{"compound": "scheelite-type calcium molybdate", "system": "(101) facet, 9.5 Å slab", "method": "vdW-DF2", "IP [eV]": 6.7}
{"compound": "Ag3AsCa3Sb2", "space_group": "P-62m", "system": "(10-10) facet, 19.0 Å slab", "method": "PBEsol", "γ_surf [J/m^2]": 0.9}
{"compound": "CuLaO3", "space_group": "R-3c", "system": "substitutional tellurium impurity at the copper site, 1-in-8 replacement", "method": "SG4", "density of states N(E) averaged over approximately EF ± 0.4 eV [states/eV per atom]": 0.279}
{"compound": "Al4As3N", "space_group": "C2", "system": "neutral vacancy on the arsenic sublattice (site 2 of 2), 48-atom supercell", "method": "BEEF-vdW", "density of states N(E) averaged over approximately EF ± 0.4 eV [states/eV per atom]": 0.159}
{"compound": "As3GaIn3P", "space_group": "Cm", "system": "(010) facet, 10.5 Å slab", "method": "r2SCAN", "E_vac − E_CBM [eV]": 4.0}
{"compound": "BaGa2Si2", "space_group": "Cmcm", "system": "(100) surface, 8.5 Å film", "method": "LDA", "remark": "doubtful: it includes the strain energy of another functional's geometry", "γ_surf [J/m^2]": 0.9}
{"compound": "rock salt gallium nitride", "system": "substitutional cobalt impurity at the gallium site, Co doping level: 25%", "method": "LDA", "remark": "doubtful: the moment doesn't fit the electron count, so bands are partly filled on this k-mesh", "total magnetization of the cell [Bohr magnetons]": 0.863, "maximum spin magnetic moment on a single atom [Bohr magnetons]": 0.843}
{"compound": "K2PdS2", "space_group": "Cmc2_1", "system": "(010) facet, 17.2 Å slab", "method": "r2SCAN", "γ_surf [J/m^2]": 0.6}
{"compound": "Cr4CuSe8Zn", "space_group": "F-43m", "method": "LDA", "ΔHf [eV atom⁻¹]": -0.4}
{"compound": "CN2Nb2Ta", "space_group": "P3m1", "system": "substitutional oxygen impurity at the carbon site (site 1 of 2), 1-in-8 replacement", "method": "HSE06", "substitutional energy [eV]": -2.2}
{"compound": "GeLi3", "space_group": "Immm", "method": "r2SCAN", "density of states N(E) averaged over approximately EF ± 0.4 eV [states/eV per atom]": 0.317}
{"compound": "MgNZr3", "space_group": "Cmcm", "system": "substitutional molybdenum impurity at the zirconium site (15-fold site), 1-in-18 replacement", "method": "r2SCAN+D3(BJ)-ATM", "substitutional energy [eV]": 1.6}
{"compound": "Heusler AlFe2Mn", "system": "substitutional molybdenum impurity at the manganese site, 1-in-8 replacement", "method": "PBEsol", "remark": "not the ground state", "density of states N(E) averaged over approximately EF ± 0.4 eV [states/eV per atom]": 0.781, "spin polarization P close to the Fermi level [%]": 71.03, "total magnetization of the cell [Bohr magnetons]": 15.01, "maximum spin magnetic moment on a single atom [Bohr magnetons]": 2.288}
{"compound": "Ca5O6Sr", "space_group": "C2/m", "system": "(010) facet, 15.4 Å slab", "method": "PBEsol", "computed minimum direct band gap [eV]": 2.323}
{"compound": "HfWSi", "space_group": "Pnma", "system": "(100) surface, 13.8 Å film", "method": "mBEEF", "remark": "doubtful: it includes the strain energy of another functional's geometry", "γ_surf [J/m^2]": 3.2}
{"compound": "TaW3Se5Te3", "space_group": "Pm", "system": "neutral Ta-on-W antisite (next to 3 Se and 3 Te), 24-atom cell, from the pure elements", "method": "r2SCAN", "remark": "doubtful: it includes the strain energy of another functional's geometry", "formation energy E_f [eV]": -0.9}